First-principles data

1. monoclinic Ti3TaSe6Te2 in P2/m: MS-B86bl (remark: doubtful: it includes the strain energy of another functional's geometry) E_form -0.91 eV per atom
2. hexagonal TaIrGe in P-6m2: PBEsol E_form -0.54 eV per atom